Co6TaSc5 in Immm; r2SCAN; C11: 223 GPa; C12: 64.2 GPa; C13: 75.7 GPa; C22: 230 GPa; C23: 67.3 GPa; C33: 216 GPa